Calculated properties

| Compound | Space group | Functional | Heat of formation [eV atom⁻¹] |
|---|---|---|---|
| Na4GaI5 | C2/m, No. 12 | DFT-r2SCAN | -1.4 |